With DFT-LDA, we obtain for Al₆GaP₇ (I4̄m2) a mean atomic volume of 20.1 A^3/atom.

Calculations on LaNiGe (P-6m2) with hybrid DFT (HSE06) yield a mean atomic volume of 21.2 A^3/atom.

Calculations on Ce₂N₂Se (P3̄m1) (biaxial ε_∥ = -1%, (0001) plane) with hybrid DFT (HSE06) yield a mean atomic volume of 18.0 A^3/atom.

Calculations on AlInS₄Zn (I4̄) with DFT (r2SCAN) yield a mean atomic volume of 22.7 A^3/atom.